second transition state for Ta–O bond cleavage by aqueous F⁻ in the Ta<sub>2</sub>O<sub>5</sub> cluster model TaO(OH)<sub>2</sub>-OTaO(OH)<sub>2</sub>, 6 further explicit waters, etchant at 1 mol/L, a path on which the metal first binds the new group; at this point: H transfer by ωB97M-V/SMD//B3LYP-D4 → WBI of the Ta–O bond to the leaving group 0.61, central Ta atomic charge (IAO) 2.02 e, IAO partial charge of the leaving oxygen atom -0.86 e